Within PBEsol, a W monomer on Cu(111) (remark: the same calculation in r2SCAN+rVV10 missed its lab check on metal adatoms) is found to have an adsorption energy from the free atom (negative if bound) of -3.582 eV.